DFT results

- amorphous SiO2 on Si(111): r²SCAN with HSE06 band edges (remark: the glass was annealed by switching bonds; doubtful; this method missed its lab check) IPE barrier Φe 3.82 eV
- W₃Te₂Se₄ (P-6m2, No. 187), selenium on the tungsten site (Se_{W}), Wyckoff position 1a (0, 0, 0): HSE06 (remark: further charges may be stable) (+/2+) level relative to the valence band maximum 0.15 eV, (+/2+) level's depth below the conduction band minimum 0.94 eV, (0/+) level relative to the valence band maximum 0.46 eV, (0/+) level's depth below the conduction band minimum 0.63 eV, (2−/0) level relative to the valence band maximum 0.98 eV, (2−/0) level's depth below the conduction band minimum 0.10 eV